Q: What does WC give for HfSi2O6 in C222 (-0.8% biaxial strain in the (100) plane)?
A: The E(ε) − E(0) is 0.936 meV/atom and the mean in-plane normal stress in the tension-positive convention is -1.094 GPa.

Q: What does GGA-PBEsol give for CuAgAu2 in Fm-3m, No. 225?
A: The theoretical density is 15.01 g/cm³, the average distance from each atom to its closest neighbor is 2.728 angstrom, the a-axis length is 6.301 angstrom and the average distance from the Au site to its 8 nearest neighbors is 2.728 angstrom.

Task: estimate the GGA-PBE result for hexagonal ZrBaSe3.
Answer: a-axis length 7.221 angstrom, cell parameter along the c axis 6.421 angstrom, theoretical density 5.332 g/cm³ and average distance from each atom to its closest neighbor 2.877 angstrom

Task: estimate the r²SCAN result for Ni2CoRuSi8 in R3m, No. 160 (under 8 GPa pressure).
Answer: electronic density of states near the Fermi level (within about 0.4 eV) 0.225 states/eV per atom

Task: estimate the PBE+D3 result for InCu in Pm-3m, No. 221.
Answer: electronic density of states near the Fermi level (within about 0.2 eV) 0.402 states/eV per atom

Task: estimate the revPBE result for InAlNSb in Pmm2, No. 25.
Answer: electronic density of states near the Fermi level (within about 0.2 eV) 0.285 states/eV per atom and average electron speed at the Fermi level 7.692 10⁵ m/s

Task: estimate the GFN1-xTB (tight binding) result for MoSSe in P-6m2, No. 187 (+1.6% biaxial strain parallel to (0001), zero out-of-plane strain) (remark: doubtful: it relaxed to a cell whose proportions differ from the given one's by over 8%).
Answer: E(ε) − E(0) 5.116 meV/atom and mean in-plane normal stress in the tension-positive convention 2.606 GPa

Q: What does GGA-PBE give for HfMoN2 in P-6m2 (+3% shear strain between [11-20] and [1-100])?
A: The calculated band gap is 0.00 eV.